1. orthorhombic titanium vanadium carbide TiV₂C₂(0 1 0) (space group Immm), film 4.0 angstroms in thickness: HSE06 N(E) within ~0.2 eV of E_F 0.324 states/eV per atom
2. monoclinic NiCu intermetallic (space group C2/m), (0 0 1) surface plane, film 8.5 angstroms in thickness: PBEsol N(E) within ~0.2 eV of E_F 1.241 states/eV per atom, maximum local spin moment 0.331 μ_B
3. tetragonal ruthenium palladium silicide Ru₄PdSi₅ (space group P4/mmm): optB88-vdW N(E) within ~0.2 eV of E_F 0.219 states/eV per atom
4. cubic titanium rhodium boride Ti₂Rh₆B (space group Fm3̄m): r²SCAN+rVV10 N(E) within ~0.2 eV of E_F 0.552 states/eV per atom
5. hexagonal Nb₄GeC₂Sb(112̄0) (space group P6̄m2), film 8.2 angstroms in thickness: LDA N(E) within ~0.2 eV of E_F 0.699 states/eV per atom
6. Ca2AuGa (space group Amm2), (010) surface, 4.1 Å film: LDA (remark: doubtful) N(E) within ~0.2 eV of E_F 0.681 states/eV per atom
7. orthorhombic strontium rhodium boride SrRh₂B₂ (space group Fddd): HSE06 N(E) within ~0.2 eV of E_F 0.118 states/eV per atom
8. orthorhombic hafnium chromium nitride Hf₂CrN₃(0 0 1) (space group Immm), film 4.6 angstroms in thickness: HSE06 (remark: doubtful) N(E) within ~0.2 eV of E_F 0.265 states/eV per atom, spin polarization ratio near the Fermi energy 54.91 %
9. tetragonal Ir₄CuAl₅ intermetallic (space group P4/mmm), (1 1 0) surface plane, film 6.3 angstroms in thickness: r²SCAN+SOC N(E) within ~0.2 eV of E_F 0.483 states/eV per atom
10. RuIr3 (space group P4/mmm), (110) surface, 7.6 Å film: HSE06 N(E) within ~0.2 eV of E_F 1.024 states/eV per atom
11. La3Pd3Ge (space group Imm2): r²SCAN+SOC N(E) within ~0.2 eV of E_F 0.547 states/eV per atom
12. rhombohedral Ru₂Ni₃Cu₂ intermetallic (space group R3̄m), (112̄0) surface plane, film 5.2 angstroms in thickness: PBEsol N(E) within ~0.2 eV of E_F 1.474 states/eV per atom, spin polarization ratio near the Fermi energy -50.79 %, maximum local spin moment 0.754 μ_B
13. tetragonal HfNbSn intermetallic (space group I4/mmm): r²SCAN+rVV10 N(E) within ~0.2 eV of E_F 0.448 states/eV per atom
14. IrCo₂Al intermetallic, (110) surface slab, approximately 7 Å thick, with Ag on the outermost Al sites: SOGGA N(E) within ~0.2 eV of E_F 1.329 states/eV per atom, spin polarization ratio near the Fermi energy -23.97 %, maximum local spin moment 1.257 μ_B
15. NiAu, (001) film, about 14 Å thick, with Ag for the outermost Au: MS0 N(E) within ~0.2 eV of E_F 0.573 states/eV per atom, spin polarization ratio near the Fermi energy -41.98 %, maximum local spin moment 0.822 μ_B
16. CrB-type niobium monoboride(1 0 0) (space group Cmcm), film 6.6 angstroms in thickness: PBEsol N(E) within ~0.2 eV of E_F 0.690 states/eV per atom
17. tetragonal Ti₃W₂Zn intermetallic (space group P4/mmm), (1 1 0) surface plane, film 9.0 angstroms in thickness: r²SCAN+SOC N(E) within ~0.2 eV of E_F 1.246 states/eV per atom
18. tetragonal LaPdBi₂ intermetallic (space group P4/nmm): HSE06 N(E) within ~0.2 eV of E_F 0.509 states/eV per atom
19. tetragonal magnesium bismuth nitride Mg₄Bi₂N(1 0 0) (space group I4/mmm), film 8.7 angstroms in thickness: r2SCAN N(E) within ~0.2 eV of E_F 0.322 states/eV per atom
20. Hf2Zr2NbN5 (space group I4mm): r²SCAN+SOC N(E) within ~0.2 eV of E_F 0.295 states/eV per atom
21. tetragonal Au₄Ag₅ intermetallic (space group I4/mmm): WC N(E) within ~0.2 eV of E_F 0.268 states/eV per atom
22. Fe₅Co₆Al intermetallic, (001) surface slab, ~12 Å thick ({110} of the parent cubic lattice), outermost Co replaced by Ni: r2SCAN N(E) within ~0.2 eV of E_F 0.342 states/eV per atom, spin polarization ratio near the Fermi energy -4.32 %, maximum local spin moment 3.292 μ_B
23. trigonal Fe₇Co₂ intermetallic (space group P3̄m1), (0001) surface plane, film 21.8 angstroms in thickness: PBEsol N(E) within ~0.2 eV of E_F 0.817 states/eV per atom, spin polarization ratio near the Fermi energy -7.98 %, maximum local spin moment 2.832 μ_B
24. trigonal Mg₃Ag₂Ga₄Al₂ intermetallic (space group P3̄m1), (101̄0) surface plane, film 7.6 angstroms in thickness: HSE06 N(E) within ~0.2 eV of E_F 0.336 states/eV per atom
25. Ti₄RhAg intermetallic, (110) surface slab, approximately 8 Å thick, with Au on the outermost Rh sites: HSE06 N(E) within ~0.2 eV of E_F 0.425 states/eV per atom, spin polarization ratio near the Fermi energy 9.25 %, maximum local spin moment 1.240 μ_B
26. tetragonal yttrium palladium silicide YPd₂Si₂ (space group I4/mmm): r2SCAN N(E) within ~0.2 eV of E_F 0.463 states/eV per atom
27. hexagonal CaMgCu intermetallic (space group P6̄2m), (101̄0) surface plane, film 13.0 angstroms in thickness: r²SCAN+D3(BJ)-ATM (remark: doubtful) N(E) within ~0.2 eV of E_F 0.609 states/eV per atom
28. rhombohedral MgSc₂Au₄In intermetallic (space group R3̄m), (112̄0) surface plane, film 11.7 angstroms in thickness: AM05 N(E) within ~0.2 eV of E_F 0.540 states/eV per atom
29. orthorhombic calcium platinum silicide CaPtSi(0 1 0) (space group Pnma), film 4.3 angstroms in thickness: PBEsol N(E) within ~0.2 eV of E_F 0.601 states/eV per atom
30. tetragonal Hf₂ZnIn intermetallic (space group P4/mmm), (1 1 0) surface plane, film 10.7 angstroms in thickness: PBEsol N(E) within ~0.2 eV of E_F 1.065 states/eV per atom
31. tetragonal magnesium scandium selenide Mg₄ScSe₅(1 0 0) (space group I4/mmm), film 7.7 angstroms in thickness: r2SCAN N(E) within ~0.2 eV of E_F 0.415 states/eV per atom
32. AlB2-type TaB2 (space group P6/mmm), (11-20) surface, 6.2 Å film: BLYP N(E) within ~0.2 eV of E_F 0.230 states/eV per atom